First-principles data

When Zn3WN4 (I-42m) is calculated with PET-OMat-S (machine-learned potential), the minimum optical phonon frequency ω_min at the Γ point (imaginary modes negative) is 139.0 1/cm.